Computed values

Hf2ZrTiO8 in Pm (+3% uniaxial strain along [001], other dimensions held) was studied in GGA-PBEsol, where its m_e* equals 1.38 m₀. Within LAK, Ga3NAs2 in P3m1, #156 is found to have a computed bandgap energy of 0.00 eV. Within r2SCAN meta-GGA, Al3Pd7 in C2/m, #12 is found to have an electronic density of states near the Fermi level (within about 0.2 eV) of 0.286 states/eV per atom. Within PET-MAD-S 1.6 (machine-learned potential), Nb12As3P in Fm-3 (remark: without LO-TO splitting) is found to have a top zone-centre optical mode of 264 cm^-1. Lu2Si2S7 in C2/m, #12 was studied in HSE06+BSE, where its refractive index n at 589 nm with electron-hole interaction equals 2.647. Within CHGNet 0.3.0 (machine-learned potential), Ru2CaS5O in Cm, #8 (uniaxial strain ε = +2% along [100]) is found to have an average volume per atom of 17.1 Å³/atom. Ti2VS2Se4 in P3m1 was studied in r2SCAN+D3(BJ), where its average volume per atom equals 21.1 Å³/atom. Al2Co4Ir in R3m, #160 (in the IrCo4Ni2 lattice) was studied in GGA-PBEsol, where its net spin moment equals 0.66 μB per atom. NiFeF6 in R-3, #148 (external pressure of 8 GPa) was studied in HSE06 hybrid DFT, where its net spin moment equals 0.75 μB per atom. Y4OTe5 in C2/m, #12 was studied in r2SCAN meta-GGA (remark: doubtful: it relaxed to a cell whose proportions differ from the given one's by over 8%; without LO-TO splitting), where its top zone-centre optical mode equals 703 cm^-1. Within HSE06 hybrid DFT, AgBC4PN3 in R3m (+1.2% uniaxial strain along [11-20]) is found to have a computed bandgap energy of 5.07 eV. Within GGA-PBEsol, Ir3Ba2O8 in C2/m, #12 (remark: doubtful: the average over energy may be far from the value at the Fermi level itself, and can even change the other way) is found to have an electronic density of states near the Fermi level (within about 0.4 eV) of 0.469 states/eV per atom. Within r2SCAN meta-GGA, PbSnFe in Ima2, #46 (ISPIN = 1) is found to have a computed bandgap energy of 0.00 eV. Within GGA-PBEsol, Ba2ZrTiN4 in P4mm is found to have a m_e* of 0.25 m₀. Within vdW-DF2, Bi2Cu3Co3 in Amm2, #38 (in the Co3Cu3Sn2 lattice) is found to have an electronic density of states near the Fermi level (within about 0.2 eV) of 0.911 states/eV per atom, a spin polarization near the Fermi level of -41.10 % and a max. atomic spin moment m_s of 1.000 μB. Within DFT-LDA, Sc2MnCdC in P4/mmm (remark: not the ground state; doubtful; without LO-TO splitting) is found to have a top zone-centre optical mode of 747 cm^-1. Within rSCAN, NbCs2Br2I4 in I4/mmm, #139 is found to have a computed bandgap energy of 0.00 eV. Within r2SCAN meta-GGA, Hf3LiO6 in Cm, #8 is found to have an electronic density of states near the Fermi level (within about 0.2 eV) of 0.301 states/eV per atom. In the lab, Ne (solid, Fm-3m) at ambient pressure shows a band gap of 21.6 eV. Within HSE06+D3, Ne (neon) in Fm-3m, #225 (external pressure of 4.5 GPa) is found to have a computed minimum direct band gap of 15.55 eV. Within DD-PBE0, ordered Sn0.5Si1.5O3 in R3, #146 is found to have a computed bandgap energy of 3.00 eV. Within GW (G0W0 from r2SCAN), Ge6Se5Te in C2/m, #12 (remark: doubtful: the gap is so narrow that the bands may be crossed or inverted) is found to have a computed bandgap energy of 0.09 eV. VMo2Se4Te2 in P3m1, #156 was studied in HSE06+D3(BJ) (remark: doubtful: it includes the strain energy of another functional's geometry), where its ΔH_f equals -0.57 eV atom⁻¹. Within HSE06 hybrid DFT, fluorite-type Sn2Pt is found to have a computed bandgap energy of 0.00 eV. RuCo2Ti3Si3 in Amm2, #38 was studied in GGA-PBEsol, where its ΔH_f equals -0.86 eV atom⁻¹.